Computed values

formula	space group	system	functional	average displacement of first-nearest-neighbor atoms away from the defect site [Å]	largest displacement of a host atom [Å]
La₂GeBr₂	P3̄m1, #164	neutral Br_La, supercell size: 35 atoms	r2SCAN+D3(BJ)	0.108	0.199
MgLaPd	P6̄2m, #189	neutral La_Mg, supercell size: 27 atoms	r2SCAN meta-GGA	0.101	0.173
alpha-niobium(IV) oxide	I4₁/a, #88	neutral Va_O (site 3 of 4), supercell size: 48 atoms	r2SCAN meta-GGA	-0.139	0.444
ordered Co₂Si₀.₅Ge₀.₅	Pmc2₁, #26	neutral Co_Si, supercell size: 24 atoms	r2SCAN meta-GGA	0.012	0.063
Ag₆InGa₈	R3̄, #148	neutral Ag_Ga (9-fold site), supercell size: 30 atoms	r2SCAN meta-GGA	0.011	0.244
elemental ruthenium (Ru)	R3̄m, #166	neutral Va_Ru (site 1 of 2), supercell size: 36 atoms	r2SCAN meta-GGA	0.008	0.058
LaLuAl2O6	Imm2	neutral Lu vacancy, 40-atom cell	r2SCAN meta-GGA	0.212	0.277
MgAuP	P3m1, #156	neutral Va_P (7-fold site), supercell size: 24 atoms	r2SCAN meta-GGA	0.145	0.438
ordered Ba₀.₇₅Ca₀.₂₅	P4/mmm, #123	neutral Va_Ba (next to 12 Ba and 2 Ca), supercell size: 32 atoms	r2SCAN meta-GGA	-0.013	0.280
Sr₃Zn₂Sn₂	Immm, #71	neutral Va_Sr (12-fold site), supercell size: 35 atoms	r2SCAN meta-GGA	0.075	0.159
IrPdGe₂	Pmn2₁, #31	neutral Ge_Pd, supercell size: 32 atoms	r2SCAN meta-GGA	0.030	0.186
SrPb₂O₂Cl₂	C2/m, #12	neutral Va_O, supercell size: 28 atoms	r2SCAN+rVV10	-0.054	0.288